When Hf(NO3)4 adsorbed on a full inhibitor layer of acetylacetone (enol) (bound by Hacac → C5H7O2* + ½ H2; 2.7 per nm²), less one molecule per cell, on bare Cu(111) (1.48 nm² cell) is calculated with transition-state theory on r2SCAN+rVV10 (remark: not checked against measurements; with estimated vibrations), the Arrhenius activation energy of molecular desorption at 250 °C is 2.03 eV, the log10 of the frequency factor for molecular desorption in s⁻¹ at 250 °C is 17.8, the log10 of the first-order rate constant for molecular desorption in s⁻¹ at 150 °C is -6.5, the log10 of the first-order rate constant for molecular desorption in s⁻¹ at 250 °C is -1.8 and the log10 of the first-order rate constant for molecular desorption in s⁻¹ at 350 °C is 1.3.
When trimethoxy(propyl)silane adsorbed on a-Si3N4 slab terminated by NH2 (4.3 nm⁻²) and NH (4.3 nm⁻²) (surface cell area 1.16 nm²) is calculated with transition-state theory on r2SCAN+rVV10 (remark: not checked against measurements; one patch of a glass that a learned potential made; the slab has a lower form), the Arrhenius activation energy of molecular desorption at 250 °C is 0.80 eV, the log10 of the frequency factor for molecular desorption in s⁻¹ at 250 °C is 19.6, the log10 of the first-order rate constant for molecular desorption in s⁻¹ at 150 °C is 10.0, the log10 of the first-order rate constant for molecular desorption in s⁻¹ at 250 °C is 11.8 and the log10 of the first-order rate constant for molecular desorption in s⁻¹ at 350 °C is 13.1.
When acetic acid adsorbed on SiOCH, modeled as methylated amorphous SiO2 with 2.8 Si-CH3 and 1.4 OH per nm² (surface cell area 1.45 nm²) is calculated with transition-state theory on ωB97M-V//r2SCAN+rVV10 (remark: not checked against measurements; a lower, reacted state exists; one patch of a glass that a learned potential made; the slab may have a lower form), the Arrhenius activation energy of molecular desorption at 250 °C is 0.74 eV, the log10 of the first-order rate constant for molecular desorption in s⁻¹ at 150 °C is 8.2, the log10 of the first-order rate constant for molecular desorption in s⁻¹ at 250 °C is 9.9, the log10 of the first-order rate constant for molecular desorption in s⁻¹ at 350 °C is 11.1 and the log10 of the first-order rate constant for molecular desorption in s⁻¹ at 450 °C is 11.9.
When dicarbonyl(methylcyclopentadienyl)(nitrosyl)molybdenum adsorbed on a full inhibitor layer of bis(dimethylamino)dimethylsilane (bound by SiMe2(NMe2)2 → SiC4H12N* + C2H6N*; 1.1 per nm²), less one molecule per cell, on clean TiN (100) facet (surface cell area 1.78 nm²) is calculated with transition-state theory on rev-vdW-DF2//r2SCAN+rVV10 (remark: not checked against measurements; its electronic state is in doubt; with estimated vibrations), the Arrhenius activation energy of molecular desorption at 250 °C is 2.43 eV, the log10 of the first-order rate constant for molecular desorption in s⁻¹ at 150 °C is -8.5, the log10 of the first-order rate constant for molecular desorption in s⁻¹ at 250 °C is -2.9 and the log10 of the first-order rate constant for molecular desorption in s⁻¹ at 350 °C is 0.8.